Calculated properties

formula	functional	remark	Allen-Feldman thermal conductivity at 300 K [W/(m K)]	thermal diffusivity at 300 K [mm²/s]
amorphous Al0.85Sc0.15O1.23N0.18	r2SCAN+rVV10	a learned potential made the glass; this method failed its lab check; its conductivities tend to be low	1.43	0.585
amorphous Si0.66Al0.34O1.01N0.55	r2SCAN+rVV10	a learned potential made the glass; this method failed its lab check; its conductivities tend to be low	1.15	0.561
amorphous ZrO2–Ta2O5–Lu2O3 (83.7 mol% ZrO2, 12.2 mol% Ta2O5, 4.1 mol% Lu2O3)	r2SCAN+rVV10	a learned potential made the glass; this method failed its lab check; its conductivities tend to be low	0.916	0.372
amorphous SnO2–Al2O3–In2O3–ZnO (84.9 mol% SnO2, 3.8 mol% Al2O3, 3.8 mol% In2O3, 7.5 mol% ZnO)	r2SCAN+rVV10	a learned potential made the glass; this method failed its lab check; its conductivities tend to be low	0.818	0.329
amorphous C38Si37H25 at 1.793 g/cm³	r2SCAN+rVV10	a learned potential made the glass; this method failed its lab check; its conductivities tend to be low	0.652	0.438
amorphous ZnO–SnO2–GeO2–WO3 (46 mol% ZnO, 23 mol% SnO2, 17 mol% GeO2, 14 mol% WO3)	r2SCAN+rVV10	a learned potential made the glass; this method failed its lab check; its conductivities tend to be low	0.660	0.272
amorphous ZnO–Al2O3–In2O3–SiO2 (68.3 mol% ZnO, 16.1 mol% Al2O3, 8.1 mol% In2O3, 7.5 mol% SiO2)	r2SCAN+rVV10	a learned potential made the glass; this method failed its lab check; its conductivities tend to be low	0.738	0.292
amorphous ZrO2-GeO2-TeO2 (molar ratio 77:5:18)	r2SCAN+rVV10	a learned potential made the glass; this method failed its lab check; its conductivities tend to be low	0.853	0.362
amorphous La81Si19 oxide	r2SCAN+rVV10	a learned potential made the glass; this method failed its lab check; its conductivities tend to be low	0.691	0.331
amorphous H8Si92 (density 2.391 g/cm³)	r2SCAN+rVV10	a learned potential made the glass; this method failed its lab check; its conductivities tend to be low	0.722	0.410
amorphous Al2O3–Na2O–SiO2 (58.2 mol% Al2O3, 23.6 mol% Na2O, 18.2 mol% SiO2)	r2SCAN+rVV10	a learned potential made the glass; this method failed its lab check; its conductivities tend to be low	1.09	0.482
amorphous HfO2–Lu2O3–La2O3–SiO2 (63.3 mol% HfO2, 19 mol% Lu2O3, 7.6 mol% La2O3, 10.1 mol% SiO2)	r2SCAN+rVV10	a learned potential made the glass; this method failed its lab check; its conductivities tend to be low	0.748	0.312
amorphous Ge7As7Te63S23 (at.%)	r2SCAN+rVV10	a learned potential made the glass; the alloy has partly unmixed; this method failed its lab check; its conductivities tend to be low	0.140	0.118
amorphous SiO2–P2O5 (88.3 mol% SiO2, 11.7 mol% P2O5)	r2SCAN+rVV10	a learned potential made the glass; this method failed its lab check; its conductivities tend to be low	0.919	0.531
amorphous Ge36Te64 (at.%)	r2SCAN+rVV10	a learned potential made the glass; this method failed its lab check; its conductivities tend to be low	0.144	0.119
amorphous Hf0.85Si0.15O0.96N0.69	r2SCAN+rVV10	a learned potential made the glass; this method failed its lab check; its conductivities tend to be low	0.750	0.315
amorphous Ta59Y35Ti6 oxide	r2SCAN+rVV10	a learned potential made the glass; this method failed its lab check; its conductivities tend to be low	0.773	0.328
amorphous Si0.7Al0.3O1.084N0.51	r2SCAN+rVV10	a learned potential made the glass; this method failed its lab check; its conductivities tend to be low	1.16	0.568
amorphous ZrO2–BaO (83 mol% ZrO2, 17 mol% BaO)	r2SCAN+rVV10	a learned potential made the glass; this method failed its lab check; its conductivities tend to be low	0.830	0.363
amorphous In75Si25 oxide	r2SCAN+rVV10	a learned potential made the glass; this method failed its lab check; its conductivities tend to be low	0.661	0.282
amorphous Al2O3–TiO2 (43.9 mol% Al2O3, 56.1 mol% TiO2)	r2SCAN+rVV10	a learned potential made the glass; this method failed its lab check; its conductivities tend to be low	1.41	0.540
amorphous La2O3–SiO2–ZrO2 (41.8 mol% La2O3, 42.6 mol% SiO2, 15.6 mol% ZrO2)	r2SCAN+rVV10	a learned potential made the glass; this method failed its lab check; its conductivities tend to be low	0.666	0.319
amorphous SnO2-In2O3-Ga2O3 (molar ratio 77.3:17.8:4.9)	r2SCAN+rVV10	a learned potential made the glass; this method failed its lab check; its conductivities tend to be low	0.822	0.331
amorphous Ta61Mg39 oxide	r2SCAN+rVV10	a learned potential made the glass; this method failed its lab check; its conductivities tend to be low	0.784	0.321